First-principles data

* LuAsO4 in I41/a: DFT (r2SCAN) ρ 7.76 g/cm3, decomposition energy (negative if stable) 8 meV per atom, crystal binding energy relative to isolated atoms 5.67 eV atom⁻¹